According to Boltzmann equation in PET-MAD, on a structure that the potential relaxed and DFT didn't, the zirconium tin oxide ZrSnO₄ [Cmmm, no. 65] (temperature: 300, grain: 20) has a directionally averaged lattice contribution to the thermal conductivity at 300 K (MLFF + BTE) of 29.36 W m-1 K-1, a lattice contribution to the thermal conductivity at 300 K, maximum over all directions (Boltzmann transport, machine-learnt potential) of 39.87 W m-1 K-1, a MLIP-BTE phonon thermal conductivity at 300 K, minimised over all directions of 23.08 W m-1 K-1, a κL,max/κL,min at 300 K (MLIP, BTE) of 1.73, a MLIP-BTE average κ_lat at 300 K with no isotope scattering of 30.25 W m-1 K-1 and a mean ratio of phonon linewidth to phonon frequency at 300 K from the Boltzmann equation with MLIP force constants of 1.2 %.
At the HSE06 level, potassium metaborate [R3̄m, no. 166] (remark: without LO-TO splitting) shows a maximum zone-center phonon frequency (no LO-TO splitting) of 2017 cm-1.
At the r2SCAN level, KAlSiO₄ [I4̄, no. 82] shows a static dielectric constant κ of 6.
At the r2SCAN level, the magnesium niobium oxide MgNb₂O₄ [Pm, no. 6] shows a theoretical band-gap energy of 1.6 eV.